Calculated properties

Q: What does transition-state theory on ωB97M-V//r2SCAN+rVV10 give for tetrakis(dimethylamido)hafnium adsorbed on a full inhibitor layer of trimethoxy(propyl)silane (bound by Si(nPr)(OMe)3 + H* → SiC5H13O2* + CH4O; 2.5 per nm²) on amorphous HfO2 film surface with an areal OH density of 6.7/nm² (1.19 nm² supercell) (remark: not checked against measurements; one patch of a glass that a learned potential made; with estimated vibrations)?
A: The log10(k_des/s⁻¹) for molecular desorption at 150 °C is 11.1 and the log10(k_des/s⁻¹) for molecular desorption at 250 °C is 12.6.

Task: estimate the HSE06 on r2SCAN+rVV10 geometries result for anatase TiO2 with 1 Ga for Ti and 1 P for Ti in 8 formula units (lowest arrangement found, stress-free) (remark: the same calculation in r2SCAN+rVV10 missed its lab check; these methods wrongly put other TiO2 phases below rutile).
Answer: total energy with respect to the rutile phase -111.8 meV per formula unit